Simulation summary

first Ge-Sn hydrolysis transition state (GeSn cluster model GeF₃-SnH₃, aqueous), 3 further explicit waters, in pure water, associative path; at this point: 2 Ge-O bonds form
functional: B3LYP-D4/C-PCM
Ge-Sn distance (bond to the leaving group): 2.644 Å
magnitude of the imaginary frequency: 58 cm-1

As dangling bond with three Ga back bonds close to the interface of HfO₂ on (110) GaAs, d = 0.9 Å into GaAs, measured from interface 1 (HfO₂ on the upper (110) face of GaAs)
functional: DFT-HSE06
remark: one site in one model
net spin moment (charge state -1): 0.00 μB
length of the As atom's shortest bond, to Ga (charge state -1): 2.409 Å
intrinsic atomic orbital (IAO) charge of the As atom (charge state -1): -0.33 e

germanium dangling bond back-bonded to three germanium atoms near the interface of HfO₂ with Ge(001), 0.6 Å above the lower Ge(001)/HfO₂ interface, in the Ge, interface 2
functional: TASK
remark: one site in one model; shallow levels aren't counted
stable charge across the gap of Ge: -1 e

the reaction MoOCl4* + AlH3* → AlH3Cl* + MoOCl3* on Mo(110)
functional: harmonic transition-state theory on rev-vdW-DF2
remark: this method missed its lab check on barriers; a bond is so stretched that an adsorbate may be little more than its pieces; the barrier may be far too high, as the path may not begin at the reactant's lowest pose; only an estimate, as no saddle converged
log10 of the backward rate constant in s⁻¹ (300 °C, per site at unit coverages): 1.4

adsorbate-free W(110), In atom (in CH3In; bonded to C, and to 4 W of the surface) of reacted InMe3 (split into CH3In (on W) and 2 × CH3 (on W)), 0.88 nm⁻² coverage
functional: r²SCAN ΔSCF on r²SCAN+rVV10 geometries
remark: its lab check passed, but had no case like this; its calibration, in a metal, may not carry over; other products may be lower
core-level In 3d5/2 binding energy (from the Fermi level, calibrated to one measured line): 443.42 eV

single CO₂ molecule on pristine unsupported hexagonal BL SiO₂
functional: RPBE-D3(0) on r²SCAN+rVV10 geometries
remark: r2SCAN+rVV10 missed its lab check on the few such cases measured
adsorption energy (in its physisorption well, negative if bound): -0.156 eV
energy relative to the free gas (in its well within the opening): 0.395 eV

amorphous multicomponent oxide with In, Ga and Zn cations in a mole ratio of 3:2:1, O vacancy (charge +1; the missing O was bonded to 2 In and 2 Ga; nearest metals Ga at 1.8 Å, Ga at 1.9 Å, In at 2.2 Å, In at 2.4 Å and Ga at 3.5 Å)
functional: DFT-r2SCAN
remark: not checked against measurements; a learned potential made the glass; this form is never the stable one in HSE06
standard deviation of the whole ESR pattern from In, Ga and H hyperfine splittings: 37.8 mT
standard deviation of the whole ESR pattern from In, Ga and H hyperfine splittings (without the nucleus that adds most): 23.2 mT
participation ratio of the spin (as a share of a cell of about 170 atoms): 0.056

amorphous oxide of Ga and Zn in the atomic ratio 5:1, H atom (neighbours Ga at 1.71 Å (which has 3 O), Ga at 1.78 Å (4 O); nearest O at 2.44 and 2.48 Å) at an O vacancy holding one H (charge 0; as H on metal; the missing O was bonded to 3 Ga; nearest metals Ga at 1.6 Å, Ga at 1.8 Å, Ga at 2.0 Å, Ga at 3.5 Å and Ga at 3.5 Å)
functional: HSE06 on r²SCAN geometries
remark: a learned potential made the glass; the structure isn't a minimum in HSE06; this form is never the stable one in HSE06
net s spin on the atom (in its PAW sphere): 0.066 electrons

amorphous InGaZnO₄ with a low mass density of 5.24 g cm⁻³, O atom (bonded to 1 In and 2 Zn; to 1 In, 1 Ga and 2 Zn without the defect; 2.93 Å from the defect) at interstitial H (charge -1; as H on metal; nearest metals Ga at 1.5 Å, Zn at 2.7 Å, Ga at 2.8 Å, Ga at 3.0 Å and In at 3.0 Å)
functional: DFT-r2SCAN
remark: such values missed their lab check; a learned potential made the glass; usually not the lowest form at this charge
quadrupole coupling C_Q of ¹⁷O: 2.61 MHz
field-gradient asymmetry η: 0.77

(311) twin boundary in rutile SnO2
functional: DFT-PBEsol
remark: not checked against measurements; the cut leaves faces that lie above the crystal's plain ones
work of separation: 2.33 J/m²

4H-SiC in P63mc, vacancy of Si next to interstitial H, 4H polytype, charge -2, spin 1/2, on the quasi-cubic site of Si, about C1 symmetry, nucleus: C with 3 Si at 1.83 to 1.84 Å, with the most spin
functional: r²SCAN on HSE06 geometries
net spin on the atom (in its Voronoi cell): 0.656 electrons

cyclo[CH₂CH₂CH₂CH₂CH₂CH₂]* + * → cyclo[CH₂CH₂CH₂CH₂CH₂CH]* + H* on TiN(100) (N/Ti-terminated)
functional: harmonic transition-state theory on rev-vdW-DF2
remark: this method missed its lab check on barriers
log10 of the forward rate constant in s⁻¹ (200 °C): -3.0
log10 of the forward rate constant in s⁻¹ (300 °C): -0.5
log10 of the forward rate constant in s⁻¹ (400 °C): 1.2
log10 of the backward rate constant in s⁻¹ (300 °C, per site at unit coverages): 8.4
log10 of the reaction probability per collision from the gas (300 °C): -11.9

Co grown pseudomorphically on Rh(110)
functional: rev-vdW-DF2
remark: the same calculation in r2SCAN+rVV10 missed its lab check on wetting
energy per atom to add monolayer 1 from the unstrained bulk metal (negative if it wets): 0.02 eV
energy per atom to add monolayer 2 from the unstrained bulk metal: 0.31 eV
change in surface energy from the first monolayer, against the bulk metal: 0.03 J/m²
binding energy per atom of the first monolayer against free atoms (positive if bound): 5.15 eV
energy per atom to bury the first monolayer under the substrate's top layer: 0.16 eV

amorphous Ga2O3, O atom (neighbours Ga at 1.87 Å (which has 3 O), Ga at 1.87 Å (4 O), Ga at 1.94 Å (5 O); 2.42 Å from the defect) at an O vacancy (charge 0; the missing O was bonded to 3 Ga; nearest metals Ga at 1.3 Å, Ga at 1.7 Å, Ga at 3.0 Å, Ga at 3.2 Å and Ga at 3.3 Å), 1 eV broadening, energy scale calibrated to ZnO's measured peak
functional: LAK with a full core hole on r²SCAN geometries
remark: such values missed their lab check; a learned potential made the glass; includes a lasting rearrangement of the glass
onset of the O K-edge absorption (where the cross-section reaches 0.25 Mb): 532.76 eV
centroid of the O K-edge absorption (over 528 to 548 eV): 538.84 eV
peak energy of the O K-edge absorption (1st of 4 peaks): 535.1 eV
peak energy of the O K-edge absorption (2nd of 4 peaks): 537.0 eV
peak energy of the O K-edge absorption (3rd of 4 peaks): 539.4 eV
peak energy of the O K-edge absorption (4th of 4 peaks): 544.1 eV

the reaction SiHCl* → SiH* + Cl* on Si-terminated IrSi(011) (axes b < a < c)
functional: optB88-vdW//rev-vdW-DF2
remark: the same calculation in rev-vdW-DF2 missed its lab check; no saddle, as the path falls straight to the products
energy of the proposed path's top above the adsorbed reactant: 0.36 eV

the gas-phase reaction Ca(nacnac)2 → Ca(nacnac) + nacnac, nacnac: N,N'-dimethyl-2,4-pentanediiminato
functional: a collision-limit estimate on ωB97M-V//PBE0-D3(BJ)
remark: not checked against measurements
log10 of an upper bound on the high-pressure rate constant in s⁻¹ (200 °C): -26.7
log10 of an upper bound on the high-pressure rate constant in s⁻¹ (300 °C): -18.4
log10 of an upper bound on the high-pressure rate constant in s⁻¹ (400 °C): -12.6

gaseous SiH2(C2H4), name: (ethylene)dihydridosilicon
functional: ωB97M-V//ωB97X-D3(BJ)
remark: not checked against measurements
vertical ionization energy: 9.26 eV
adiabatic ionization energy: 8.39 eV

Si(001)-(2×1) with H on the surrounding sites and one Sn atom in the nearest non-bonded equivalent top-layer site, reaction Cl* + H* → HCl(g) (recombinative desorption) at the two atoms of one dimer (Si-Cl and Si-H), 2.36 nm² slab cell
functional: rev-vdW-DF2//r²SCAN+rVV10
remark: r2SCAN+rVV10 missed its lab check on barriers; no saddle was found
activation barrier: 2.81 eV

clean ruthenium (0001) surface, tricarbonyl(trimethylenemethane)ruthenium adsorbed on a full inhibitor layer of acetylacetone (enol) (bound by Hacac → C5H7O2* + ½ H2; 2.5 per nm²), less one molecule per cell,, lateral cell area 1.57 nm², under 10 Pa of gas
functional: transition-state theory on rev-vdW-DF2//r²SCAN+rVV10
remark: not checked against measurements; it binds more strongly between the inhibitors; with estimated vibrations
log10 of the equilibrium fractional coverage by the intact molecule, ignoring reactions (250 °C): -8.4

amorphous In-Ga-Zn oxide (In:Ga:Zn = 1:1:2), Zn atom (neighbours O at 1.94, 1.97, 1.99 and 2.08 Å; nearest metal Ga at 2.77 Å; 3.69 Å from the defect) at an O vacancy (charge +1; the missing O was bonded to 2 In and 1 Ga; nearest metals Ga at 1.8 Å, In at 2.2 Å, In at 2.2 Å, Ga at 3.3 Å and Ga at 3.5 Å)
functional: HSE06 on r²SCAN geometries
remark: a learned potential made the glass; it may ionize in a larger cell; this form is never the stable one in HSE06
net s spin on the atom (in its PAW sphere): 0.005 electrons
net p spin on the atom (in its PAW sphere): 0.001 electrons
net d spin on the atom (in its PAW sphere): 0.001 electrons

amorphous multicomponent oxide with In, Ga and Zn cations in a mole ratio of 2:1:2, O atom (bonded to 2 In, 1 Ga and 1 Zn at 1.97 to 2.18 Å), pristine, quenched model 3
functional: DFT-r2SCAN
remark: such values missed their lab check; a learned potential made the glass; the sign means little, as η is near 1
quadrupole coupling C_Q of ¹⁷O: 2.07 MHz
field-gradient asymmetry η: 1

the aqueous equilibrium [SiO2(OH)2]²⁻ + C6H8O7 ⇌ [Si(C6H5O7)(OH)3]²⁻ + H2O, ligand, in any protonation state: citrate
functional: ωB97M-V/SMD//B3LYP-D4 with no outer waters
remark: not checked against measurements, and ωB97M-V/SMD's mean absolute error on binding constants is 8.1 log units
log10 of the equilibrium constant at 25 °C: 27.7
standard Gibbs energy of reaction at 25 °C: -157.8 kJ/mol

Al3Li in Pm-3m, 0.2 at.% excess Al
functional: RPBE + transition-state theory with r²SCAN vibrations
remark: the same calculation in r2SCAN missed its lab check on diffusion in compounds; a lower path may exist
Arrhenius activation energy at 300 °C of the net-transport (not tracer) diffusivity of whole formula units: 1.60 eV
log10 of the net-transport (not tracer) diffusivity of whole formula units in cm²/s at 100 °C: -22.2
log10 of the net-transport (not tracer) diffusivity of whole formula units in cm²/s at 300 °C: -14.8
log10 of the net-transport (not tracer) diffusivity of whole formula units in cm²/s at 400 °C: -12.7

Ni(100) slab, initially bare, with N surface coverage of 4.2 atoms per square nanometre, removal of one surface atom as Ni(g), lateral cell area of 0.96 nm²
functional: RPBE//r²SCAN+rVV10
remark: not checked against measurements; an upper bound; its electronic state is in doubt
removal energy (at the easiest site found, with any ligands taken from the surface): 5.02 eV